compound; space group; method; E_f [eV/atom]; experiment
SrCd4Ge2; Cmmm; r2SCAN; -0.3; -
rhombohedral sodium metaniobate; No. 161; HSEsol; -2.6; NaNbO3 (Pbcm): formation enthalpy = -2.7277 eV/atom (298 K)